Task: estimate the DFT-LDA result for a (110)-oriented film of PbZrF6 (around 9 angstroms thick, outermost fluorine swapped out for chlorine).
Answer: IP 7.65 eV

Task: estimate the r2SCAN+D3(BJ) result for a sheet of Te2Se [P63mc] (4 layers) (remark: doubtful).
Answer: IP 5.85 eV

Task: estimate the GGA-PBEsol result for the (101) surface of AcZnAsO [P4/nmm] (3.8 Å film).
Answer: IP 3.72 eV

Q: What does r2SCAN+D3(BJ)-ATM give for YScCS (11-20) [R3m] (slab thickness = 8.9 Å)?
A: The IP is 3.34 eV.

Task: estimate the DFT-LDA result for the (100) surface of Zn2GaNO2 [Cmc21] (4.8 Å film).
Answer: IP 5.76 eV

Task: estimate the r2SCAN+rVV10 result for the V_At^{×} defect (next to 1 Mg and 2 Sn) in a sheet of MgSnAt4 (periodic cell with 36 atoms).
Answer: IP 4.74 eV

Q: What does DFT-LDA give for Ca3Ga2O6 (101) [I4/mmm] (slab thickness = 3.7 Å)?
A: The IP is 5.85 eV.

In the lab, SnO2 (P42/mnm) shows an ionisation energy of 8.6 eV.
Task: estimate the HISS result for SnO2 (001) [Pnma] (slab thickness = 5.6 Å).
Answer: IP 9.66 eV

Task: estimate the HSEsol result for a sheet of YBiO2I2 [P4mm] (2 layers) (remark: doubtful).
Answer: IP 6.81 eV

Q: What does DFT-LDA give for TiSiO4 (010) [P2_1/c] (slab thickness = 8.8 Å)?
A: The IP is 8.01 eV.

Q: What does r²SCAN give for Cd4HgSeTe4 (010) [Cm] (slab thickness = 9.1 Å)?
A: The IP is 5.54 eV.

Q: What does HSE give for a 2D form of PtTeCl2 [P-1] (thickness of 4 layers)?
A: The IP is 7.47 eV.

Task: estimate the DFT-LDA result for a neutral Sc-on-Bi antisite in a sheet of ScBiTe3 (35-atom cell) (remark: doubtful).
Answer: IP 6.06 eV

Q: What does HSE12s give for a sheet of Sb2SeTe2 [P21/m] (2 layers)?
A: The IP is 5.17 eV.

Q: What does MS0 give for the (10-11) surface of ZrGe2O6 [P-31m] (12.4 Å film)?
A: The IP is 7.36 eV.

Task: estimate the HSEsol result for the Ti_Sn defect in a sheet of HfZrSnS6 (1 out of 4).
Answer: IP 7.12 eV

Experimentally, the (110) surface of InP (F-43m) has an ionisation energy of 5.69 eV (zincblende, (110) face, 300 K, photoemission).
Q: What does GGA-PBEsol give for zinc-blende InP (110) [F-43m] (slab thickness = 18.7 Å)?
A: The IP is 5.18 eV.

Q: What does HLE16 give for ferroelectric orthorhombic HfO2 (110) (slab thickness = 7.2 Å)?
A: The IP is 7.41 eV.

Task: estimate the HSE result for double perovskite Sr2YSbO6 (010) (slab thickness = 5.9 Å).
Answer: IP 5.81 eV

Q: What does r2SCAN+D4 give for SrAu2SiSe4 (100) [I222] (slab thickness = 6.6 Å)?
A: The IP is 5.86 eV.

Q: What does r2SCAN+SOC give for IrPTe (001) [Pbca] (slab thickness = 18.3 Å)?
A: The IP is 4.98 eV.

Q: What does GGA-PBEsol give for a sheet of Pt3S2Se4?
A: The IP is 5.78 eV.

Q: What does HISS+SOC give for a (010) film of Li2PbO3 (about 14 Å thick, with Zr for the outermost Pb)?
A: The IP is 7.13 eV.

Q: What does DFT-LDA give for the (010) surface of Mg2CdS2Se [Cmc21] (3.6 Å film)?
A: The IP is 6.38 eV.

Task: estimate the r²SCAN result for the (100) surface of LaFe2AlO6 [Imm2] (8.4 Å film).
Answer: IP 5.57 eV

Task: estimate the optB88-vdW result for NaSrAs (110) [F-43m] (slab thickness = 10.1 Å).
Answer: IP 3.73 eV

Q: What does HSE give for a (111)-oriented film of K2VBr6 (≈12-Å-thick layer, indices in the ordered crystal's lattice basis)?
A: The IP is 6.80 eV.

Q: What does SCAN give for BaVAsO6 (11-20) [P312] (slab thickness = 10.0 Å)?
A: The IP is 7.64 eV.

Q: What does vdW-DF2 give for CaAgAsO4 (100) [I-4] (slab thickness = 13.9 Å)?
A: The IP is 5.81 eV.

Q: What does r²SCAN give for a (100)-oriented film of CuGa2AsTe2 (thickness ≈ 10 Å, indices referred to the ordered cell, P substituted for the outermost As)?
A: The IP is 4.14 eV.

Task: estimate the vdW-DF2 result for In2MnNiO6 (010) [P2_1/c] (slab thickness = 5.3 Å).
Answer: IP 5.99 eV

Q: What does rVV10 give for a 2D form of PbZnSeTe [P3m1] (thickness of 2 layers) (remark: doubtful)?
A: The IP is 5.45 eV.